Computed values

[r²SCAN] non-crystalline InGaZnO4, O atom (bonded to 1 In, 1 Ga and 2 Zn; 2.76 Å from the defect) at an O vacancy (charge 0; the missing O was bonded to 2 In and 2 Ga; nearest metals In at 1.6 Å, Ga at 2.0 Å, Ga at 2.4 Å, In at 2.6 Å and Zn at 2.9 Å) (remark: such values missed their lab check; a learned potential made the glass): electric quadrupole coupling constant C_Q of the O-17 nucleus = -1.68 MHz, ηQ = 0.34
[r2SCAN+rVV10] α-cristobalite SiO2(101) at a single-silanol coverage of 4.9 groups/nm², etch step (*O)3Si(OCH3) + HF(g) + H2O(g) → (*O)2SiF(OCH3) + *OH + H2O(g) (HF breaking the Si-O back bond, with H2O as the proton's relay), 1.63 nm² cell: E_HOMO − E_vac of the slab before reaction = -7.68 eV, vacuum-aligned LUMO level of the starting slab = -1.42 eV, top of the slab's occupied states relative to vacuum at the end of the step, with any evolved gas removed = -7.78 eV, bottom of the slab's unoccupied states relative to vacuum at the end of the step, with any evolved gas removed = -1.30 eV